Relaxed structures from a DFT study of O on As's site at the As core of the 90° Shockley partial in BAs (F-43m)

They can include metastable forms and reference structures, such as a clean host or a free molecule. Learned potentials proposed many of the starting structures, and made any amorphous part.

The defect in the dipole's cell (As287B288O, charge +1), relaxed in r2SCAN:
576
Lattice="16.5858 -16.6472 0.0114 18.557 16.6472 -0.0169 0 0 13.5337" pbc="T T T"
As 17.325 -14.204 0.015
B 19.241 -13.496 0.02
As 19.149 -11.421 0.016
B 15.227 -10.747 0.011
B 21.068 -10.702 0.014
As 15.196 -8.661 0.011
As 21.038 -8.646 0.015
B 17.154 -7.969 0.015
B 22.973 -7.961 0.002
As 17.176 -5.889 0.019
As 22.983 -5.914 0.017
B 24.926 -5.266 0.037
B 7.261 -5.177 0.005
B 13.259 -5.182 0.01
B 19.136 -5.2 0.02
As 24.955 -3.226 0.046
As 30.652 -3.228 -0.002
As 13.34 -3.09 0.013
As 19.218 -3.125 0.027
B 3.221 -2.431 0.019
B 15.352 -2.418 0.018
B 21.176 -2.439 0.028
As 21.359 -0.365 0.028
As 15.572 -0.339 0.031
B 17.554 0.349 0.018
B 23.322 0.289 -0.001
B 0.99 0.353 0.023
As 23.701 2.344 0.001
As 17.791 2.424 0.018
As 6.49 2.49 0.007
As 12.065 2.554 0.027
B 19.778 3.116 0.016
B 14.001 3.177 0.015
As 14.078 5.231 0.012
As 19.889 5.193 0.011
B 16.022 5.902 0.009
B 21.871 5.872 0.01
As 10.25 7.986 -0.002
As 16.055 7.965 0.007
As 21.907 7.959 0.004
B 12.193 8.643 0.015
B 23.878 8.644 0.001
B 17.997 8.658 0.003
As 12.184 10.684 0.029
As 17.98 10.732 -0.002
As 23.863 10.745 -0.003
B 14.111 11.372 -0.004
B 19.919 11.43 -0.003
As 19.841 13.509 -0.005
B 15.948 14.177 -0.012
B 26.892 -2.612 0.115
As 2.99 -0.337 0.058
B 6.744 0.393 0.077
As 27.066 -0.609 0.247
B 11.605 0.569 0.301
B 9.95 0.563 0.997
As 29.416 -0.548 1.531
As 9.324 2.542 1.531
B 10.28 -5.132 1.647
As 10.305 -3.01 1.59
B 7.363 5.97 1.649
As 14.397 -14.219 1.69
B 16.328 -13.504 1.702
As 16.229 -11.43 1.702
As 22.037 -11.394 1.696
B 12.246 -10.795 1.695
B 18.167 -10.733 1.705
As 12.231 -8.681 1.692
As 18.132 -8.657 1.705
As 23.93 -8.645 1.686
B 8.29 -7.978 1.697
B 14.205 -7.976 1.704
B 20.074 -7.962 1.707
B 25.875 -8.002 1.705
As 25.873 -5.975 1.716
As 14.226 -5.878 1.708
As 20.091 -5.895 1.711
As 8.292 -5.848 1.69
B 16.206 -5.197 1.712
B 22.039 -5.217 1.71
As 4.248 -3.105 1.713
As 16.289 -3.113 1.72
As 22.104 -3.15 1.715
B 29.695 -2.569 1.684
B 24.054 -2.492 1.73
B 6.205 -2.368 1.726
B 12.385 -2.357 1.688
B 18.273 -2.427 1.719
As 24.176 -0.406 1.703
As 18.453 -0.349 1.725
B 20.429 0.341 1.711
B 33.226 0.342 1.66
B 14.694 0.363 1.737
As 26.721 2.276 1.728
As 14.899 2.443 1.71
As 20.725 2.41 1.709
As 3.638 2.456 1.705
B 28.857 2.958 1.675
B 16.86 3.124 1.711
B 22.76 3.079 1.705
B 5.52 3.195 1.689
B 11.178 3.305 1.689
As 28.818 5.098 1.677
As 16.966 5.199 1.703
As 22.851 5.163 1.7
As 11.203 5.311 1.697
B 24.858 5.803 1.691
B 13.143 5.935 1.702
B 18.927 5.889 1.702
As 24.88 7.934 1.687
As 13.159 7.974 1.706
As 18.968 7.967 1.697
B 15.094 8.654 1.699
B 20.927 8.66 1.694
As 15.077 10.709 1.695
As 20.913 10.745 1.691
B 16.999 11.417 1.689
B 22.869 11.451 1.69
As 16.925 13.488 1.68
B 18.837 14.198 1.684
As 18.614 16.291 1.681
B 27.805 -5.32 1.754
As 27.798 -3.293 1.79
As 12.729 -0.282 1.774
B 3.965 0.375 1.764
As 6.032 -0.267 1.865
B 26.15 0.256 1.861
As 9.848 -0.237 3.029
B 9.405 -2.303 3.291
As 32.29 -0.381 3.327
B 30.271 0.297 3.27
As 29.969 2.371 3.345
B 8.352 3.278 3.253
As 8.328 5.303 3.321
As 17.327 -14.203 3.395
B 19.241 -13.492 3.403
As 13.277 -11.453 3.384
As 19.147 -11.422 3.397
B 15.231 -10.746 3.392
B 21.069 -10.719 3.395
As 9.278 -8.692 3.387
As 15.199 -8.661 3.394
As 21.035 -8.66 3.396
B 11.247 -7.961 3.38
B 17.157 -7.97 3.397
B 22.968 -7.978 3.386
As 17.178 -5.89 3.401
As 22.971 -5.937 3.398
As 11.256 -5.84 3.367
B 24.913 -5.313 3.402
B 13.25 -5.164 3.4
B 19.138 -5.202 3.403
B 7.312 -5.118 3.392
As 24.924 -3.293 3.409
As 30.642 -3.205 3.388
As 13.308 -3.065 3.413
As 19.22 -3.128 3.406
As 7.301 -2.978 3.389
B 3.205 -2.435 3.396
B 15.335 -2.41 3.417
B 21.182 -2.445 3.407
As 21.339 -0.367 3.4
As 2.971 -0.34 3.409
B 23.295 0.298 3.385
B 0.992 0.356 3.381
B 17.547 0.351 3.436
As 17.792 2.426 3.407
As 23.705 2.358 3.417
As 12.026 2.484 3.378
As 6.468 2.558 3.396
B 25.806 2.995 3.435
B 13.975 3.142 3.399
B 19.781 3.117 3.401
B 31.923 3.114 3.359
As 25.84 5.113 3.41
As 14.064 5.212 3.395
As 19.892 5.196 3.394
B 27.835 5.827 3.377
B 16.013 5.889 3.394
B 21.877 5.879 3.389
B 10.251 5.97 3.383
As 10.251 7.996 3.395
As 16.049 7.956 3.39
As 21.915 7.97 3.384
B 12.197 8.638 3.403
B 17.993 8.653 3.388
B 23.893 8.661 3.378
As 12.191 10.67 3.418
As 17.976 10.728 3.381
As 23.891 10.777 3.376
B 14.106 11.385 3.39
B 19.914 11.426 3.381
As 19.833 13.504 3.375
B 15.944 14.181 3.366
B 26.828 -2.604 3.492
As 15.546 -0.332 3.459
B 11.788 0.394 3.45
As 26.525 -0.601 3.73
B 6.924 0.562 3.692
B 8.569 0.555 4.403
As 9.19 2.525 4.932
As 10.293 -3.009 5.041
As 24.241 -0.558 4.964
As 29.513 -0.413 5.003
B 33.229 0.344 5.031
B 7.371 5.96 5.037
As 14.393 -14.218 5.073
B 16.327 -13.507 5.086
As 16.229 -11.431 5.086
As 22.035 -11.384 5.095
B 12.279 -10.753 5.077
B 18.167 -10.735 5.09
As 12.25 -8.657 5.073
As 18.131 -8.66 5.091
As 23.935 -8.645 5.074
B 8.289 -7.976 5.081
B 14.218 -7.962 5.084
B 20.072 -7.969 5.089
B 25.874 -7.98 5.096
As 8.292 -5.851 5.08
As 14.237 -5.872 5.086
As 20.088 -5.905 5.094
As 25.875 -5.949 5.106
B 27.814 -5.305 5.121
B 16.217 -5.194 5.093
B 22.032 -5.235 5.092
B 10.275 -5.131 5.064
As 27.802 -3.277 5.144
As 22.085 -3.184 5.097
As 4.229 -3.122 5.08
As 16.306 -3.114 5.099
B 24.027 -2.571 5.093
B 29.669 -2.508 5.069
B 6.166 -2.371 5.079
B 12.337 -2.351 5.125
B 18.294 -2.426 5.102
As 18.496 -0.35 5.115
B 20.48 0.346 5.104
B 3.847 0.372 5.116
As 26.991 2.342 5.112
As 14.883 2.442 5.101
As 20.729 2.418 5.095
As 3.634 2.463 5.086
B 16.855 3.119 5.095
B 22.746 3.095 5.088
B 28.958 3.083 5.063
B 5.523 3.216 5.091
B 11.128 3.18 5.066
As 11.175 5.242 5.072
As 16.964 5.197 5.088
As 22.846 5.178 5.084
As 28.878 5.17 5.063
B 24.844 5.848 5.081
B 13.121 5.905 5.088
B 18.928 5.886 5.085
As 13.146 7.959 5.095
As 18.968 7.964 5.079
As 24.874 7.957 5.076
B 15.087 8.64 5.081
B 20.927 8.654 5.077
As 15.075 10.698 5.075
As 20.91 10.739 5.071
B 16.997 11.416 5.072
B 22.863 11.438 5.069
As 16.928 13.491 5.06
B 18.844 14.199 5.066
As 18.635 16.293 5.055
As 5.799 -0.286 5.17
B 27.568 0.308 5.205
B 14.573 0.369 5.161
As 12.496 -0.259 5.25
As 8.674 -0.266 6.407
As 11.271 -5.858 6.749
As 30.647 -3.217 6.749
B 9.141 -2.332 6.666
As 32.36 -0.377 6.735
B 30.408 0.308 6.685
B 8.348 3.261 6.665
As 8.32 5.292 6.725
B 15.95 14.179 6.748
As 17.328 -14.202 6.783
B 19.243 -13.493 6.788
As 13.285 -11.442 6.772
As 19.151 -11.418 6.783
B 15.237 -10.738 6.78
B 21.07 -10.698 6.782
As 9.282 -8.685 6.774
As 15.202 -8.654 6.779
As 21.042 -8.641 6.783
B 11.254 -7.968 6.763
B 17.16 -7.964 6.783
B 22.979 -7.954 6.77
As 17.183 -5.884 6.788
As 22.992 -5.904 6.785
B 7.261 -5.175 6.772
B 13.263 -5.178 6.778
B 19.147 -5.198 6.789
B 24.938 -5.249 6.801
As 24.97 -3.201 6.812
As 7.194 -3.08 6.767
As 13.344 -3.087 6.782
As 19.234 -3.122 6.795
B 3.222 -2.431 6.786
B 15.357 -2.416 6.788
B 21.209 -2.444 6.794
As 21.446 -0.376 6.768
As 2.993 -0.337 6.826
As 15.579 -0.338 6.805
B 17.567 0.349 6.796
B 23.509 0.308 6.752
B 0.996 0.355 6.791
B 6.743 0.394 6.845
As 17.795 2.424 6.788
As 23.75 2.375 6.751
As 30.001 2.376 6.75
As 6.49 2.491 6.775
As 12.064 2.554 6.796
B 25.817 3.012 6.751
B 19.784 3.114 6.787
B 31.942 3.126 6.759
B 13.999 3.178 6.784
As 25.849 5.132 6.762
As 14.077 5.231 6.781
As 19.891 5.192 6.779
B 27.841 5.838 6.755
B 16.021 5.903 6.777
B 21.874 5.872 6.777
B 10.249 5.958 6.761
As 10.25 7.994 6.773
As 16.055 7.965 6.773
As 21.908 7.96 6.771
B 23.878 8.649 6.769
B 12.19 8.654 6.79
B 17.998 8.659 6.77
As 12.18 10.701 6.808
As 17.981 10.732 6.764
As 23.863 10.748 6.764
B 14.108 11.38 6.76
B 19.92 11.431 6.764
As 19.842 13.51 6.762
B 26.913 -2.591 6.854
As 27.211 -0.593 7.02
B 11.603 0.569 7.069
B 9.948 0.563 7.764
As 29.508 -0.542 8.297
B 26.138 0.389 8.307
As 9.323 2.542 8.299
B 10.281 -5.13 8.416
As 10.306 -3.009 8.358
B 29.715 -2.562 8.443
B 33.24 0.345 8.434
B 28.891 2.975 8.442
As 28.829 5.113 8.447
B 7.366 5.981 8.418
As 16.924 13.486 8.444
As 14.408 -14.216 8.463
B 16.335 -13.501 8.473
As 16.234 -11.426 8.471
As 22.041 -11.387 8.464
B 12.255 -10.788 8.464
B 18.172 -10.727 8.474
As 12.235 -8.675 8.461
As 18.139 -8.651 8.474
As 23.936 -8.628 8.458
B 8.291 -7.972 8.469
B 14.209 -7.971 8.472
B 20.083 -7.952 8.476
B 25.878 -7.972 8.477
As 14.23 -5.874 8.476
As 20.106 -5.884 8.481
As 25.879 -5.931 8.497
As 8.293 -5.845 8.46
B 27.805 -5.264 8.534
B 16.213 -5.194 8.48
B 22.059 -5.198 8.482
As 4.247 -3.104 8.48
As 16.301 -3.11 8.487
As 22.136 -3.13 8.494
B 24.099 -2.477 8.51
B 6.205 -2.367 8.493
B 12.385 -2.356 8.455
B 18.293 -2.425 8.487
As 18.502 -0.351 8.485
As 24.297 -0.408 8.546
As 12.729 -0.282 8.54
B 20.518 0.338 8.482
B 3.967 0.377 8.532
B 14.693 0.363 8.504
As 26.756 2.324 8.502
As 14.9 2.443 8.477
As 20.75 2.41 8.471
As 3.64 2.459 8.473
B 16.861 3.124 8.477
B 22.782 3.072 8.474
B 5.521 3.2 8.457
B 11.177 3.306 8.456
As 16.967 5.199 8.47
As 22.859 5.164 8.465
As 11.203 5.313 8.465
B 24.859 5.828 8.469
B 13.142 5.938 8.469
B 18.928 5.889 8.468
As 24.879 7.949 8.459
As 13.158 7.978 8.475
As 18.969 7.968 8.463
B 15.093 8.655 8.463
B 20.928 8.66 8.461
As 15.077 10.711 8.458
As 20.914 10.745 8.458
B 17 11.417 8.455
B 22.869 11.452 8.458
B 18.837 14.199 8.45
As 18.624 16.292 8.452
As 27.794 -3.211 8.597
As 6.033 -0.266 8.632
As 9.847 -0.237 9.796
B 8.352 3.281 10.02
B 11.245 -7.963 10.148
As 11.256 -5.841 10.134
B 9.404 -2.302 10.059
As 32.295 -0.39 10.091
B 30.262 0.29 10.059
As 29.968 2.358 10.124
As 12.026 2.484 10.144
B 31.923 3.107 10.129
As 8.329 5.306 10.087
B 27.832 5.821 10.148
B 10.251 5.976 10.148
As 17.976 10.728 10.148
As 23.89 10.779 10.146
B 19.914 11.425 10.147
As 19.832 13.503 10.142
B 15.947 14.176 10.132
As 17.331 -14.201 10.166
B 19.245 -13.487 10.172
As 13.275 -11.458 10.154
As 19.153 -11.415 10.166
B 15.23 -10.747 10.16
B 21.076 -10.706 10.162
As 9.278 -8.695 10.157
As 15.2 -8.662 10.162
As 21.048 -8.641 10.165
B 17.159 -7.967 10.165
B 22.984 -7.944 10.155
As 17.184 -5.887 10.168
As 23.002 -5.888 10.175
B 13.25 -5.165 10.167
B 19.147 -5.195 10.171
B 24.951 -5.215 10.187
B 7.311 -5.117 10.161
As 24.992 -3.151 10.227
As 30.646 -3.215 10.16
As 13.31 -3.066 10.178
As 19.239 -3.119 10.176
As 7.3 -2.977 10.157
B 3.204 -2.434 10.163
B 15.338 -2.41 10.18
B 21.208 -2.432 10.186
As 21.424 -0.361 10.191
As 2.973 -0.339 10.177
As 15.554 -0.333 10.216
B 0.996 0.357 10.152
B 11.787 0.394 10.216
B 17.562 0.35 10.189
As 17.798 2.425 10.168
As 23.724 2.362 10.191
As 6.469 2.56 10.163
B 25.795 2.993 10.206
B 13.975 3.142 10.164
B 19.789 3.114 10.162
As 25.841 5.112 10.175
As 14.064 5.212 10.16
As 19.895 5.194 10.157
B 16.014 5.89 10.159
B 21.879 5.875 10.156
As 10.251 8.004 10.161
As 16.05 7.957 10.155
As 21.916 7.968 10.151
B 12.195 8.648 10.167
B 17.993 8.653 10.154
B 23.893 8.664 10.15
As 12.188 10.685 10.185
B 14.109 11.381 10.153
B 23.419 0.3 10.251
B 26.893 -2.305 10.378
B 6.924 0.563 10.459
O 26.94 -0.861 10.606
B 8.569 0.555 11.169
B 27.42 -0.032 11.661
As 9.191 2.525 11.698
As 14.387 -14.224 11.843
B 12.257 -10.782 11.844
As 12.239 -8.675 11.839
As 23.937 -8.639 11.84
B 8.287 -7.98 11.849
As 8.291 -5.854 11.848
B 10.273 -5.133 11.831
As 4.228 -3.122 11.848
As 10.293 -3.01 11.807
B 6.165 -2.371 11.846
As 29.477 -0.467 11.772
B 33.218 0.339 11.805
As 26.926 2.166 11.8
B 28.897 3.002 11.822
B 11.129 3.179 11.831
As 28.848 5.117 11.831
As 11.176 5.241 11.835
B 18.928 5.885 11.849
B 7.371 5.965 11.802
As 24.874 7.949 11.844
As 18.967 7.963 11.845
B 15.088 8.639 11.846
B 20.926 8.653 11.843
As 15.076 10.696 11.842
As 20.91 10.738 11.838
B 16.998 11.415 11.838
B 22.863 11.439 11.837
As 16.925 13.489 11.832
B 18.842 14.199 11.833
As 18.629 16.292 11.82
B 16.323 -13.51 11.854
As 16.227 -11.433 11.854
As 22.037 -11.381 11.861
B 18.166 -10.734 11.857
As 18.132 -8.658 11.857
B 14.21 -7.972 11.851
B 20.074 -7.962 11.857
B 25.874 -7.971 11.859
As 14.233 -5.879 11.852
As 20.094 -5.897 11.862
As 25.876 -5.936 11.874
B 27.811 -5.293 11.885
B 16.213 -5.197 11.858
B 22.036 -5.212 11.865
As 27.814 -3.265 11.937
As 22.107 -3.156 11.882
As 16.304 -3.116 11.862
B 24.032 -2.483 11.904
B 29.693 -2.535 11.851
B 12.337 -2.352 11.89
B 18.29 -2.425 11.864
As 24.352 -0.462 11.949
As 5.8 -0.286 11.937
As 18.494 -0.349 11.867
B 20.47 0.344 11.864
B 3.848 0.373 11.884
B 14.575 0.369 11.92
As 14.885 2.441 11.864
As 20.727 2.416 11.859
As 3.636 2.464 11.854
B 16.857 3.119 11.857
B 22.743 3.093 11.861
B 5.524 3.218 11.858
As 16.965 5.197 11.852
As 22.845 5.173 11.852
B 24.845 5.836 11.85
B 13.122 5.904 11.851
As 13.147 7.957 11.855
As 12.497 -0.26 12.013
As 8.675 -0.266 13.173
B 9.141 -2.333 13.432
B 8.348 3.259 13.431
As 13.272 -11.457 13.537
As 9.275 -8.703 13.538
B 11.247 -7.979 13.529
As 11.268 -5.865 13.515
As 7.194 -3.081 13.534
As 32.325 -0.38 13.496
B 30.361 0.277 13.456
As 29.965 2.344 13.515
B 25.798 2.916 13.504
B 31.914 3.11 13.522
As 25.843 5.071 13.514
As 8.32 5.289 13.489
B 27.826 5.811 13.518
B 10.25 5.952 13.523
